Simulation summary

At the PBEsol ΔSCF on r²SCAN+rVV10 geometries level, a C atom (in C6H18N3Sn; bonded to 3 H and N; C-N 1.45 Å) of the adsorbed product of the step Sn(NMe2)4 → Sn(NMe2)3* + NMe2* on pristine monoclinic HfO2(-111) (coverage 0.76 per nm²) (remark: its lab check passed, but had no case like this; the product may have lower forms) shows a core-level C 1s binding energy (from the vacuum level of the adsorbate-free surface, calibrated to one measured line) of 290.65 eV.
According to GGA-PBEsol, the band of the O-H stretch of OH bonded to Si (one mode per cell) at the reacting site after the step O-Ru(C5H5)* + H2O → O-Ru(OH)* + CpH (earlier: RuCp2 binds at O-H and loses Cp as CpH) on α-cristobalite SiO2(101) with 4.9 single silanols per nm² (1.6 nm² cell) (remark: the product may have lower forms) has a mean length of the stretching bonds of 0.973 Å.
According to RPBE ΔSCF on r²SCAN+rVV10 geometries, a C atom (in C2H6N; bonded to 3 H and N; C-N 1.47 Å) of the adsorbed product of the step Hf(NMe2)4 → Hf(NMe2)3* + NMe2* on (0001) face of ruthenium with 25% of its hcp hollows filled by oxygen in a 2×2 superstructure (coverage 0.99 per nm²) (remark: not checked against measurements; the product may have lower forms) has a core-level C 1s binding-energy shift (relative to C bonded to 3 H and N in gaseous Hf(NMe2)4, a mean over 8 such atoms, after adding the adsorbate-free surface's work function) of -0.58 eV.
At the r2SCAN meta-GGA level, substitutional Ag on the Al site (Ag_Al) in sapphire (alumina) (net spin 1 μB at charge +1 and 2 μB at charge 0) (remark: from an extrapolated curve; such barriers missed their lab check, and real ones can be far lower) shows a classical capture barrier from the configuration-coordinate curves (hole capture at charge 0) of 0.00 eV.